Crystal  Space group  Case  Functional  Remark  Harmonic mean of the directional hole effective masses [m_0]
Ga₃InSe₃Te  Cm, monoclinic  free-standing 2D crystal, 2-layer slab  DFT (LDA)  -  0.232
CdCsLiO₂  P1̄, triclinic  -  HSEsol  doubtful  2.160
Ag₂Cl₆Hf  P3̄1m, trigonal  -  r2SCAN+D3(BJ)  doubtful  1.916
BaISbSr  R3m, rhombohedral  -  DFT (LDA)  -  0.475
In8Ga4Sb5P7  C2  -  HISS+SOC  -  0.134
SnTeS4  C2/m  sheet, 5 layers  SG4  -  0.493
PtTeSe4  P-1  sheet, 1 layer  rVV10  doubtful  1.025
chalcopyrite As₂SiZn  -  -  DFT-PBEsol  -  0.151